DFT results

monoclinic InCrBr3 (P2_1/c, #14), -1% biaxial strain in the (001) plane by rev-vdW-DF2 -> longest center-to-vertex distance in the Cr coordination polyhedron 2.565 angstrom, ε⊥ (normal to the (001) plane) 1.180 %
Chevrel-phase NdMo6Se8 by GGA-PBEsol -> volume 20.1 A^3/atom
Ta2NbCo9 (P-3m1), +3% uniaxial strain along [11-20], other dimensions held by LDA -> electronic density of states near the Fermi level (within about 0.4 eV) 1.220 states/eV per atom
TiCuNiAl (P4mm) by GGA-PBEsol -> E_form -0.37 eV/atom
molybdenum disulfide, two-dimensional structure by HSE06 -> ionization energy 6.31 eV
orthorhombic ordered Sn0.25Si0.75C (Amm2, #38) by GGA-PBE -> hole effective mass mh* harmonically averaged over directions 0.458 m0
triclinic Li2BiSbF12 (P-1, #2) by GGA-PBEsol -> bulk modulus B0 19 GPa
orthorhombic ordered CuGa0.5Al0.5O2 (Pnnm, #58) by TASK (remark: doubtful) -> hole effective mass mh* harmonically averaged over directions 4.133 m0